At the r2SCAN meta-GGA level, RbKI2 in Fm-3m shows a computed least direct gap of 4.38 eV.
According to HSE06 hybrid DFT, NaTaTe2 in P6_3/mmc has a computed least direct gap of 1.14 eV.
At the HSE06 hybrid DFT level, Sc2Se4Sn in Pnma shows a computed least direct gap of 1.75 eV.
At the HSE06 hybrid DFT level, KP3Zn4 in R-3m shows a computed least direct gap of 1.42 eV.